First-principles data

SiO<sub>2</sub> (silicon(IV) oxide) (#141) by DFT (PBE) -> energy relative to the C2/c phase 202.1 meV/atom